Computed values

At the DFT (PBEsol) level, a neutral Cs vacancy in CsRbHgSn (Amm2) (32-atom cell) (remark: doubtful: the moment doesn't fit the electron count, so bands are partly filled on this k-mesh) shows a total magnetic moment per cell of 0.742 μ_B and a largest local magnetic moment (spin contribution) of 0.046 μ_B.
At the r2SCAN+rVV10 level, Bi replacing Sr (Bi_Sr) in double perovskite strontium aluminum tantalate (1 out of 8) shows a total magnetic moment per cell of 1 μ_B and a largest local magnetic moment (spin contribution) of 0.317 μ_B.
At the DFT (r2SCAN) level, a neutral Ga vacancy (site 4 of 6) in InGa6Sb7 (Cm) (42-atom cell) (remark: doubtful: the moment doesn't fit the electron count, so bands are partly filled on this k-mesh) shows a total magnetic moment per cell of 0.900 μ_B and a largest local magnetic moment (spin contribution) of 0.150 μ_B.
According to DFT (r2SCAN), Ag replacing Si (Ag_Si) in tetragonal zinc orthosilicate (I-42d, #122) (1 out of 8) has a total magnetic moment per cell of 3 μ_B and a largest local magnetic moment (spin contribution) of 0.758 μ_B.
According to DFT-LDA, As substituting for Se (next to 4 Ca) in BaCa2MgSe4 (Cmcm) (1 in 16) has a total magnetic moment per cell of 1 μ_B and a largest local magnetic moment (spin contribution) of 0.647 μ_B.
At the MS0 level, Co replacing Hg (Co_Hg) in trigonal mercury(II) telluride (P3₂21, #154) (with 8.33% cobalt) shows a total magnetic moment per cell of 2.997 μ_B and a largest local magnetic moment (spin contribution) of 2.239 μ_B.
According to DFT (r2SCAN), Mn replacing Si (Mn_Si) in orthorhombic zinc metasilicate (Ibam, #72) (1 out of 8) has a total magnetic moment per cell of 3 μ_B and a largest local magnetic moment (spin contribution) of 2.654 μ_B.
According to HSE06+D3(BJ), a neutral vacant Hf site (Va_Hf) (site 1 of 2) in monoclinic Hf₂ZrVSe₈ (P2/m, #10) (24-site supercell) has a total magnetic moment per cell of 1.194 μ_B and a largest local magnetic moment (spin contribution) of 1.361 μ_B.
At the rVV10 level, a neutral Na interstitial (Naᵢ) in triclinic NaAgCl₆ (P-1, #2) (32-site supercell) (remark: doubtful) shows a total magnetic moment per cell of 1 μ_B.
According to hybrid DFT (HSE06), vanadium replacing Pt in L12 PtCu₃ (1 out of 8) (remark: doubtful) has a total magnetic moment per cell of 3.424 μ_B.
At the r2SCAN+D3(BJ) level, Bi replacing Ge (Bi_Ge) in tetragonal zinc orthogermanate (I4₁/amd, #141) (1 out of 4) (remark: doubtful) shows a total magnetic moment per cell of 0.375 μ_B and a largest local magnetic moment (spin contribution) of 0.065 μ_B.
According to DFT (PBEsol), Mn substituting for Sn in rock-salt SnTe (Fm-3m) (1 in 16) has a total magnetic moment per cell of 5 μ_B and a largest local magnetic moment (spin contribution) of 4.339 μ_B.
According to DFT (r2SCAN), Ag replacing Mn (Ag_Mn) in rhombohedral MnZn₂WO₆ (R3, #146) (1 out of 4) (remark: not the ground state) has a total magnetic moment per cell of 14 μ_B and a largest local magnetic moment (spin contribution) of 4.004 μ_B.
According to DFT (r2SCAN), Sb replacing Te (Sb_Te) in tetragonal KAuTe₂ (P4/mbm, #127) (1 out of 16) has a total magnetic moment per cell of 0.999 μ_B and a largest local magnetic moment (spin contribution) of 0.299 μ_B.
At the GAM level, a neutral vacant O site (Va_O) (3-fold site) in rhombohedral ZnBi₂MnO₆ (R3, #146) (30-site supercell) (remark: doubtful: the moment doesn't fit the electron count, so bands are partly filled on this k-mesh) shows a total magnetic moment per cell of 9.604 μ_B and a largest local magnetic moment (spin contribution) of 3.580 μ_B.
According to DFT (PBEsol), copper(II) aluminate spinel has a total magnetic moment per cell of 7.999 μ_B and a largest local magnetic moment (spin contribution) of 0.632 μ_B.
At the DFT (r2SCAN) level, a neutral vacant O site (Va_O) (3-fold site) in monoclinic lithium cobalt(II) phosphate (C2/c, #15) (42-site supercell) shows a total magnetic moment per cell of 18 μ_B and a largest local magnetic moment (spin contribution) of 2.654 μ_B.
According to DFT (PBEsol), a neutral vacant Cd site (Va_Cd) (next to 3 S and 1 Se) in monoclinic CdZn₂S₂Se (Cm, #8) (36-site supercell) (remark: doubtful: the moment doesn't fit the electron count, so bands are partly filled on this k-mesh) has a total magnetic moment per cell of 0.619 μ_B and a largest local magnetic moment (spin contribution) of 0.080 μ_B.
At the hybrid DFT (HSE06) level, Sc replacing Ca (Sc_Ca) in monoclinic CaV₂O₅ (P2₁/m, #11) (1 out of 4) (remark: doubtful) shows a total magnetic moment per cell of 0.000 μ_B and a largest local magnetic moment (spin contribution) of 1.244 μ_B.
According to PBEsol+SOC, a neutral Si vacancy (site 1 of 3) in Ge3Si3N8 (Cc) (28-atom cell) has a total magnetic moment per cell of 4 μ_B, a largest local magnetic moment (spin contribution) of 0.629 μ_B and a highest atom-resolved orbital moment m_L in absolute value of 0.002 μ_B.
At the DFT (PBEsol) level, Ge replacing Al (Ge_Al) (site 2 of 4) in trigonal In₃GaAl₄P₈ (P3m1, #156) (1 out of 12) (remark: doubtful) shows a total magnetic moment per cell of 0.250 μ_B and a largest local magnetic moment (spin contribution) of 0.036 μ_B.
At the DFT (r2SCAN) level, Y replacing Ca (Y_Ca) in gamma-anhydrous calcium sulfate (P6₄22, #181) (1 out of 6) shows a total magnetic moment per cell of 1 μ_B and a largest local magnetic moment (spin contribution) of 0.359 μ_B.
According to DFT-LDA, Se replacing Nb (Se_Nb) in rhombohedral perovskite potassium metaniobate (1 out of 9) has a total magnetic moment per cell of 1 μ_B and a largest local magnetic moment (spin contribution) of 0.205 μ_B.
At the mBEEF level, a neutral vacant P site (Va_P) (site 4 of 5) in monoclinic B₆P₅As (Cm, #8) (24-site supercell) shows a total magnetic moment per cell of 0.999 μ_B and a largest local magnetic moment (spin contribution) of 0.338 μ_B.
At the hybrid DFT (HSE06) level, Sn replacing Al (Sn_Al) (site 1 of 3) in rhombohedral In₅Al₃As₈ (R3m, #160) (1 out of 9) (remark: doubtful) shows a total magnetic moment per cell of 0.500 μ_B and a largest local magnetic moment (spin contribution) of 0.085 μ_B.
At the DFT (r2SCAN) level, a neutral H vacancy in CsKPdH4 (I-4m2) (56-atom cell) shows a total magnetic moment per cell of 1 μ_B and a largest local magnetic moment (spin contribution) of 0.185 μ_B.
According to DFT (r2SCAN), Co replacing Li (Co_Li) in ilmenite-type lithium metaniobate (with 12.5% cobalt) has a total magnetic moment per cell of 2 μ_B and a largest local magnetic moment (spin contribution) of 2.060 μ_B.
At the LAK level, Ga replacing Li (Ga_Li) in LiNbO3-type lithium metatantalate (1 out of 8) (remark: doubtful: the moment doesn't fit the electron count, so bands are partly filled on this k-mesh) shows a total magnetic moment per cell of 0.741 μ_B and a largest local magnetic moment (spin contribution) of 0.113 μ_B.
According to r2SCAN+D3(BJ), Hg replacing Ga (Hg_Ga) (site 1 of 3) in monoclinic gallium monotelluride (C2/m, #12) (with 16.7% mercury) (remark: doubtful) has a total magnetic moment per cell of 0.169 μ_B and a largest local magnetic moment (spin contribution) of 0.101 μ_B.
At the AM05 level, a neutral Ba interstitial (Baᵢ) in rhombohedral Ba₃Cr₂S₆ (R-3c, #167) (44-site supercell) (remark: not the ground state) shows a total magnetic moment per cell of 26 μ_B and a largest local magnetic moment (spin contribution) of 3.747 μ_B.
According to Hartree-Fock, Ta substituting for Ag in AgInTe2 (I-42d) (12.5% Ta) (remark: doubtful: the moment doesn't fit the electron count, so bands are partly filled on this k-mesh) has a total magnetic moment per cell of 1.75 μ_B and a largest local magnetic moment (spin contribution) of 1.503 μ_B.
According to DFT (PBEsol), Sn replacing As (Sn_As) in orthorhombic Ga₄P₂AsSb (P222₁, #17) (1 out of 4) (remark: doubtful) has a total magnetic moment per cell of 0.155 μ_B and a largest local magnetic moment (spin contribution) of 0.023 μ_B.